Simulation summary

r²SCAN+D3(BJ) run on C4Cl3CoO4Pb in No. 146 (remark: doubtful) finished: directional harmonic mean hole mass ⟨1/mh*⟩⁻¹ = 7.137 mₑ
r2SCAN run on Sn2Mg4S3Te3 in No. 156 (remark: doubtful: the gap is so narrow that the bands may be inverted) finished: directional harmonic mean hole mass ⟨1/mh*⟩⁻¹ = 0.507 mₑ